Calculated properties

crystal  space group  theory  energy above the mixture of competing phases (RPA) [meV atom⁻¹]
BaCu2Ge  No. 59  the RPA on the rivals' mixture (on r²SCAN's orbitals)  28